formula, symmetry, system, theory, result, experiment
Sc₄Pt₃Ag, "R3̄m, rhombohedral", "neutral vacancy on the Pt sublattice (VPt) (14-fold site), 32-atom cell", GGA-PBEsol, density of states within about 0.4 eV of the Fermi energy 0.725 states/eV per atom, -
YScPd, P31m, -, HSE, density of states within about 0.4 eV of the Fermi energy 0.815 states/eV per atom, -
AuNi₅Te₈, "I4̄m2, tetragonal", "Zn replacing Ni (ZnNi) (4-fold site), 1 in 10", HISS, density of states within about 0.4 eV of the Fermi energy 0.459 states/eV per atom, -
Ca₈As₅P, "I4̄, tetragonal", "Ge replacing As (GeAs) (site 1 of 2), 1 in 10", HISS, density of states within about 0.4 eV of the Fermi energy 0.265 states/eV per atom, -
Mg₂ZrPt₃, "P3̄m1, trigonal", "neutral vacancy on the Mg sublattice (VMg) (site 1 of 3), 36-atom cell", GGA-PBEsol, density of states within about 0.4 eV of the Fermi energy 0.509 states/eV per atom, -
NbTi5C6, P-3m1, -, GGA-PBEsol, density of states within about 0.4 eV of the Fermi energy 0.220 states/eV per atom, -
B2 MnPd, Pm-3m, -, r²SCAN, density of states within about 0.4 eV of the Fermi energy 0.474 states/eV per atom; largest local magnetic moment (spin contribution) 4.281 Bohr magnetons, "MnPd (P4/mmm): ordered moment 4.4 μB (for Mn, neutron diffraction)"
ZrCu₄Al₈, "C2/m, monoclinic", "Ga replacing Al (GaAl) (12-fold site), 1 in 16", r²SCAN+D3(BJ), density of states within about 0.4 eV of the Fermi energy 0.312 states/eV per atom, -
TaNb₃N₄, "Imm2, orthorhombic", "Bi replacing Nb (BiNb) (site 1 of 2), 16.7% Bi", GGA-PBEsol, density of states within about 0.4 eV of the Fermi energy 0.189 states/eV per atom, -
ZrNiInSe₃, "Cmcm, orthorhombic", -, r²SCAN+rVV10, density of states within about 0.4 eV of the Fermi energy 0.512 states/eV per atom, -
Ta2CrS5Se, Cm, "Bi substituting for Se, 1 in 4", vdW-DF-cx, density of states within about 0.4 eV of the Fermi energy 0.465 states/eV per atom; spin polarization near E_F -26.06 %; net spin magnetic moment per cell 5.879 Bohr magnetons; largest local magnetic moment (spin contribution) 2.048 Bohr magnetons, -
Ni₈In₂P, "P4/mmm, tetragonal", "Te replacing P (TeP), 1 in 4", r²SCAN, density of states within about 0.4 eV of the Fermi energy 0.783 states/eV per atom, -
LaScNi₁₀, "Pmmm, orthorhombic", "neutral vacancy on the Ni sublattice (VNi) (site 5 of 5), 24-atom cell", r²SCAN+rVV10, density of states within about 0.4 eV of the Fermi energy 0.923 states/eV per atom; spin polarization near E_F -51.51 %; net spin magnetic moment per cell 7.152 Bohr magnetons; largest local magnetic moment (spin contribution) 0.593 Bohr magnetons, -
Sc₃AuIn₂, "P4/mmm, tetragonal", -, r²SCAN+SOC, density of states within about 0.4 eV of the Fermi energy 0.794 states/eV per atom, -
Mo₂V₂S₅Te₃, "Cm, monoclinic", "Se replacing Te (Se_Te) (site 3 of 3), 1 in 6", r²SCAN+D3(BJ)-ATM, density of states within about 0.4 eV of the Fermi energy 0.514 states/eV per atom, -
Nb₂MoCrN₄, "Pm, monoclinic", "neutral vacancy on the N sublattice (VN) (next to 3 Mo and 3 Nb), 32-atom cell", GGA-PBEsol, density of states within about 0.4 eV of the Fermi energy 0.434 states/eV per atom; spin polarization near E_F 1.92 %; net spin magnetic moment per cell 0.218 Bohr magnetons; largest local magnetic moment (spin contribution) 1.727 Bohr magnetons, -
osbornite (TiN), -, "Ni replacing Ti (NiTi), 1 in 16", r²SCAN+rVV10, density of states within about 0.4 eV of the Fermi energy 0.405 states/eV per atom; spin polarization near E_F -5.05 %; net spin magnetic moment per cell 1.908 Bohr magnetons; largest local magnetic moment (spin contribution) 1.495 Bohr magnetons, -
CrPd₁₄Ga, "P4/mmm, tetragonal", "neutral vacancy on the Pd sublattice (VPd) (site 3 of 5), 32-atom cell", r²SCAN, density of states within about 0.4 eV of the Fermi energy 1.190 states/eV per atom; spin polarization near E_F 23.59 %; largest local magnetic moment (spin contribution) 3.464 Bohr magnetons, -
Sc₂HfIn₃, "P4/mmm, tetragonal", "neutral vacancy on the In sublattice (VIn) (next to 4 In and 8 Sc), 24-atom cell", GGA-PBEsol, density of states within about 0.4 eV of the Fermi energy 0.876 states/eV per atom, -
PdNiGe, "P4/nmm, tetragonal", "As replacing Ge (AsGe), 1 in 8", r²SCAN, density of states within about 0.4 eV of the Fermi energy 0.308 states/eV per atom, -
Ba₃ScZr₂O₉, "P3̄m1, trigonal", "K replacing Ba (KBa) (site 2 of 2), 1 in 6", GGA-PBEsol, density of states within about 0.4 eV of the Fermi energy 0.695 states/eV per atom, -
GeNb2SiSb2, P-4m2, "neutral Nb-on-Sb antisite, 24-atom cell", optB86b-vdW, density of states within about 0.4 eV of the Fermi energy 0.342 states/eV per atom, -
PtPdNi2Ge4, Pm, "Zn substituting for Pt, 1 in 4", GGA-PBEsol, density of states within about 0.4 eV of the Fermi energy 0.339 states/eV per atom, -
MnGa₃, "P4₂/mnm, tetragonal", "neutral vacancy on the Ga sublattice (VGa) (2-fold site), 32-atom cell", GGA-PBEsol, density of states within about 0.4 eV of the Fermi energy 0.490 states/eV per atom; spin polarization near E_F 13.11 %; net spin magnetic moment per cell 3.929 Bohr magnetons; largest local magnetic moment (spin contribution) 0.917 Bohr magnetons, -